First-principles data

Q: What does PBEsol give for CaFe2Ni3 (space group P6/mmm)?
A: The incompressibility is 136 GPa.

Task: estimate the r2SCAN+rVV10 result for CaPbS2 (space group Cmmm).
Answer: incompressibility 62 GPa

Q: What does r2SCAN+rVV10 give for InSbSe (space group P3m1)?
A: The incompressibility is 25 GPa.

Task: estimate the r2SCAN+rVV10 result for IrHgIn2 (space group P4_2/mnm).
Answer: incompressibility 106 GPa

Task: estimate the r2SCAN+rVV10 result for As2S7 (space group Imm2).
Answer: incompressibility 15 GPa

Task: estimate the r2SCAN+rVV10 result for Li3VSe4 (space group I-42m).
Answer: incompressibility 29 GPa

Task: estimate the r2SCAN result for PaAuIn (space group F-43m).
Answer: incompressibility 97 GPa

Task: estimate the r2SCAN result for CuAlSi2P4 (space group I-42m).
Answer: incompressibility 103 GPa

Q: What does r2SCAN give for Ba2LaSc2O6 (space group I4/mmm)?
A: The incompressibility is 119 GPa.

Q: What does r2SCAN give for Mg2Ir (space group I4/mmm)?
A: The incompressibility is 85 GPa.

Task: estimate the r2SCAN result for TaNi2Te2 (space group Pnma).
Answer: incompressibility 36 GPa

Q: What does r2SCAN give for Zr3SnC2 MAX phase?
A: The incompressibility is 158 GPa.

Task: estimate the r2SCAN result for Sc4V6C9 (space group C2/m).
Answer: incompressibility 219 GPa

Task: estimate the r2SCAN result for Ni4Zn2AlGe (space group I4/mmm).
Answer: incompressibility 177 GPa

Task: estimate the r2SCAN result for La6RhBi3Se2 (space group C2/m).
Answer: incompressibility 56 GPa

Q: What does r2SCAN+rVV10 give for rock-salt NaF (space group Fm-3m)?
A: The incompressibility is 57 GPa.
Measurements on it find a bulk modulus of 46.4 GPa (villiaumite, static compression).

Q: What does r2SCAN+U give for Ba2Fe2GeO7 (space group P2_1)?
A: The incompressibility is 83 GPa.

Q: What does r2SCAN give for K3Y3AgMgGaSe3S6 (space group P1)?
A: The incompressibility is 47 GPa.

Q: What does r2SCAN+rVV10 give for ZnGa2SiAs4 (space group P-42m)?
A: The incompressibility is 77 GPa.

Task: estimate the r2SCAN+D4 result for Cu2HfI6 (space group P1).
Answer: incompressibility 13 GPa

Q: What does r2SCAN give for Ba2PdHfO6 (space group Fm-3m)?
A: The incompressibility is 168 GPa.

Q: What does r2SCAN give for VMnAu2 (space group P4mm)?
A: The incompressibility is 122 GPa.

Task: estimate the r2SCAN+rVV10 result for HgBeSe2 (space group I-42d).
Answer: incompressibility 66 GPa

Q: What does r2SCAN give for TaMo3N6 (space group P6_3/mcm)?
A: The incompressibility is 258 GPa.